DFT results

* Nb2S5 (C2/m): SevenNet-l3i5 (machine-learned potential) Hill-averaged shear modulus GH 8.42 GPa, Young's modulus E in the Hill approximation 22.28 GPa